Calculated properties

CuAgScY (space group P4mm) by r2SCAN => computed electronic band gap 0.0 eV
Fe2LiKCs4F12 (space group R-3m), substitutional titanium impurity at the iron site (TiFe), substitution level 1/4 by r2SCAN (remark: doubtful: the moment doesn't fit the electron count, so bands are partly filled on this k-mesh) => total spin moment ms of the cell 14.96 μ_B, largest atomic spin magnetic moment 4.115 μ_B
MoSr3O6 (space group R-3), substitutional potassium impurity at the strontium site (KSr), substitution level 1/12 by HSE06 => substitution energy E_sub 4.5 eV
Ag2InBSe4 (space group I-4), Ga substituting for In, 1 in 4 by r2SCAN+D3(BJ)-ATM (remark: doubtful: it includes the strain energy of another functional's geometry) => substitution energy E_sub 0.0 eV
SnPt2Sc (space group P63/mmc), substitutional gallium impurity at the tin site (GaSn), substitution level 1/8 by r2SCAN => a-axis length 4.425 angstrom, c-axis length 8.713 angstrom, avg. dopant–NN distance (6 neighbors) 2.597 angstrom, change in average atomic volume -1.002 %
Ta3Al2C (space group P4132), Na substituting for Al, 1 in 8 by LDA (remark: doubtful: it includes the strain energy of another functional's geometry) => substitution energy E_sub 3.1 eV
Nb2C, (010) film, approx. thickness 8 Å, Zr instead of the outermost Nb by HISS => electron work function 2.8 eV
MoRu6Al5 (space group Immm), Fe substituting for Ru (next to 7 Al and 1 Mo), 1 in 12 by HSE06 => DOS within ~0.4 eV of EF 0.286 states/eV per atom
Mo3Si4 (space group I4/mmm), neutral Mo-on-Si antisite (10-fold site), 35-atom cell by v2-sregTM => DOS within ~0.4 eV of EF 0.328 states/eV per atom
MoRh4Pt4 (space group I4/mmm), (110) surface, 11.5 Å film by HSE06 => DOS within ~0.2 eV of EF 0.705 states/eV per atom
TlGdSe2(11-20) surface (space group R-3m), 6.2 Å slab by HSE06 => VBM depth below vacuum 4.4 eV
ZnHg2CdS4(11-20) surface (space group P3m1), 8.1 Å slab by HSEsol => computed electronic band gap 2.2 eV
KCa2O6I (space group R3), neutral Ca vacancy (site 1 of 2), 40-atom cell, from the pure elements by PBEsol => formation energy E_f 9.2 eV
Nb11W5 (space group Pm-3m) by r2SCAN-L => DOS within ~0.4 eV of EF 1.033 states/eV per atom
TiRuRhAl (space group F-43m), (110) surface, 10.6 Å film by WC (remark: doubtful: it includes the strain energy of another functional's geometry) => specific surface energy 2.6 J/m^2
V7Ti5 (space group P-3m1), substitutional zirconium impurity at the titanium site (Zr(Ti)) (next to 6 V), substitution level 1/15 by PET-OMat-S (machine-learned potential) => substitution energy E_sub 0.4 eV
NiCo2TiSi5 (space group P3m1), neutral missing nickel atom (VNi), 36 atoms/cell by AM05 => DOS within ~0.4 eV of EF 0.403 states/eV per atom
InMgLi2(110) surface (space group Fm-3m), 11.7 Å slab by HSE12s+SOC (remark: doubtful: it includes the strain energy of another functional's geometry) => specific surface energy 0.7 J/m^2
Mg5Ag5Zn2 (space group C2/m), Ga substituting for Zn, 1 in 6 by SOGGA11 => DOS within ~0.4 eV of EF 0.322 states/eV per atom
Al6CuRh5(001) surface (space group Immm), 19.1 Å slab by rev-vdW-DF2 (remark: doubtful: it includes the strain energy of another functional's geometry) => specific surface energy 1.7 J/m^2
Ba2GeO2Te2 (space group P21/m) by HSE06 (remark: doubtful: it includes the strain energy of another functional's geometry) => enthalpy of formation -1.8 eV atom⁻¹
Al6CuNi4Rh (space group Amm2), neutral copper on the nickel site (CuNi) (site 2 of 4), 24 atoms/cell by r2SCAN-L => DOS within ~0.4 eV of EF 0.375 states/eV per atom
ScGe2 (space group C2/c) by HSE06 => DOS within ~0.4 eV of EF 0.331 states/eV per atom
AlRh3 (space group P4/mbm), substitutional silver impurity at the rhodium site (AgRh) (12-fold site), substitution level 1/24 by LDA => DOS within ~0.4 eV of EF 0.859 states/eV per atom
Sn3Nb2Zr3 (space group P63/mcm) by mBEEF => DOS within ~0.4 eV of EF 0.649 states/eV per atom
Ni5V3 (space group Pbam) by r2SCAN => a-axis length 5.111 angstrom, b-axis length 10.21 angstrom, c-axis length 3.452 angstrom
Pd2Hf3Si4 (space group C2/m) by LDA => computed electronic band gap 0.0 eV
Cu4Ba3Sb4 (space group P-1), substitutional nickel impurity at the copper site (NiCu) (3-fold site), substitution level 1/12 by PBEsol => substitution energy E_sub -0.1 eV
ordered WS1.5Se0.5 (space group Pc), sheet, 1-layer-thick film by PBEsol (remark: doubtful) => VBM depth below vacuum 5.4 eV
InHg2AgS4 (space group I-42m) by HSE06 => computed electronic band gap 0.9 eV
GaIn3N2As2 (space group Amm2) by r2SCAN+SOC => DOS within ~0.4 eV of EF 0.126 states/eV per atom
CsRbHOCl (space group Cm), (010) surface, 6.5 Å film by r2SCAN => vertical distance between the film's topmost and bottommost nuclei 5.603 angstrom, closest atom–atom distance 0.963 angstrom